First-principles data

* freestanding HfO2 membrane with (100) faces and 6 cation layers, derived from the polar oIII polymorph (Pca2_1), polarization axis c, 1×2 in-plane supercell, no surface passivation, 2 Hf replaced by Gd plus 1 O vacancy per 51 Å², substitution in the cation layer nearest the surface: LDA on r2SCAN+rVV10 geometries (remark: not checked against measurements; the doped film is only metastable) solution energy (taking up bixbyite Gd2O3 and giving off monoclinic HfO2) -0.151 eV per Gd, change on doping in the vacuum-level step (face near the dopants minus far face) -0.96 eV
* freestanding (-111)-oriented monoclinic ZrO2 (P21/c) thin film with a thickness of 6 cation layers, Gd-doped in the first subsurface cation layer, 2 Gd on Zr sites and 1 oxygen vacancy per 44 Å², unpassivated: r2SCAN on r2SCAN+rVV10 geometries (remark: not checked against measurements) solution energy (taking up bixbyite Gd2O3 and giving off monoclinic ZrO2) 0.385 eV per Gd, change on doping in the vacuum-level step (face near the dopants minus far face) -0.07 eV